Simulation summary

[B3PW91] MoSSe (space group Pnnm): onset of strong absorption (10 per μm) = 2.622 eV, reflectance at 589 nm = 33.95 %, refractive index at 589 nm = 3.792, extinction coefficient at 589 nm = 0.000, refractive index at 193 nm = 2.512, extinction coefficient at 193 nm = 2.787
[rSCAN] Hg2MgBe2Se3Te2 (space group Cm): onset of strong absorption (10 per μm) = 2.307 eV, reflectance at 589 nm = 28.33 %, refractive index at 589 nm = 3.243, extinction coefficient at 589 nm = 0.310, refractive index at 193 nm = 2.024, extinction coefficient at 193 nm = 2.142
[DFT (r2SCAN)] α-cristobalite silicon dioxide (space group P4_12_12), neutral vacant Si site (VSi), cell size N_atoms = 24: onset of strong absorption (10 per μm) = 1.714 eV, reflectance at 589 nm = 11.47 %, refractive index at 589 nm = 1.615, extinction coefficient at 589 nm = 0.677, refractive index at 193 nm = 1.478, extinction coefficient at 193 nm = 0.009
[DFT (r2SCAN)] Cs2Rb2RhO4 (space group Cm): onset of strong absorption (10 per μm) = 1.961 eV, reflectance at 589 nm = 24.08 %, refractive index at 589 nm = 2.658, extinction coefficient at 589 nm = 0.789, refractive index at 193 nm = 1.745, extinction coefficient at 193 nm = 1.219
[DFT-PBEsol] Sr2TeSeV4O16 (space group C2/m): onset of strong absorption (10 per μm) = 2.222 eV, reflectance at 589 nm = 24.34 %, refractive index at 589 nm = 2.931, refractive index at 193 nm = 2.096
[hybrid DFT (HSE06)] zirconium titanate (ZrTiO4) (space group Pmc2_1): onset of strong absorption (10 per μm) = 4.993 eV, reflectance at 589 nm = 12.50 %, refractive index at 589 nm = 2.094, extinction coefficient at 589 nm = 0.000, refractive index at 193 nm = 2.308, extinction coefficient at 193 nm = 0.995 [measured: ZrTiO4 (Pbcn): refractive index = 2.2 (film, at 500 nm)]
[DFT-PBEsol] Al6As5N (space group P31m): onset of strong absorption (10 per μm) = 2.620 eV, reflectance at 589 nm = 33.78 %, refractive index at 589 nm = 3.772, extinction coefficient at 589 nm = 0.110, refractive index at 193 nm = 1.262, extinction coefficient at 193 nm = 2.579
[LAK] Sc2SiGeO7 (space group Imma): onset of strong absorption (10 per μm) = 5.356 eV, reflectance at 589 nm = 11.73 %, refractive index at 589 nm = 2.042, extinction coefficient at 589 nm = 0.000, refractive index at 193 nm = 2.456, extinction coefficient at 193 nm = 0.924
[DFT (r2SCAN)] Cu2ZnGa2Se4S (space group Cm): onset of strong absorption (10 per μm) = 2.089 eV, reflectance at 589 nm = 28.20 %, refractive index at 589 nm = 3.184, extinction coefficient at 589 nm = 0.482, refractive index at 193 nm = 2.247, extinction coefficient at 193 nm = 2.115
[PBEsol+D3(BJ)] Mg4ZnSTe2Se2 (space group P1): onset of strong absorption (10 per μm) = 3.243 eV, reflectance at 589 nm = 22.06 %, refractive index at 589 nm = 2.771, extinction coefficient at 589 nm = 0.020, refractive index at 193 nm = 2.047, extinction coefficient at 193 nm = 1.965
[DFT (r2SCAN)] Mo3Si4Ge2 (space group C2): onset of strong absorption (10 per μm) = 1.175 eV, reflectance at 589 nm = 53.44 %, refractive index at 589 nm = 4.956, extinction coefficient at 589 nm = 2.665, refractive index at 193 nm = 2.403, extinction coefficient at 193 nm = 3.652
[DFT-PBEsol] Sn2Ge3STe4 (space group Cm): onset of strong absorption (10 per μm) = 0.765 eV, reflectance at 589 nm = 69.14 %, refractive index at 589 nm = 3.646, extinction coefficient at 589 nm = 5.066, refractive index at 193 nm = 1.193, extinction coefficient at 193 nm = 2.046
[DFT (r2SCAN)] Ca4Cd2AsPSb2 (space group Cm): onset of strong absorption (10 per μm) = 1.988 eV, reflectance at 589 nm = 35.70 %, refractive index at 589 nm = 3.901, extinction coefficient at 589 nm = 0.498, refractive index at 193 nm = 1.151, extinction coefficient at 193 nm = 1.839
[DFT-PBEsol] Sr2Sc2Ag2TeSe5 (space group Cm): onset of strong absorption (10 per μm) = 1.830 eV, reflectance at 589 nm = 37.02 %, refractive index at 589 nm = 3.859, extinction coefficient at 589 nm = 0.948, refractive index at 193 nm = 1.880, extinction coefficient at 193 nm = 1.956
[DFT (r2SCAN)] HfZr2TiSi4O16 (space group P-4m2): onset of strong absorption (10 per μm) = 3.778 eV, reflectance at 589 nm = 12.66 %, refractive index at 589 nm = 2.105, extinction coefficient at 589 nm = 0.000, refractive index at 193 nm = 2.322, extinction coefficient at 193 nm = 0.581
[DSH] In4HfSn2O12 (space group P1): onset of strong absorption (10 per μm) = 5.238 eV, reflectance at 589 nm = 10.05 %, refractive index at 589 nm = 1.928, extinction coefficient at 589 nm = 0.000, refractive index at 193 nm = 2.265, extinction coefficient at 193 nm = 0.361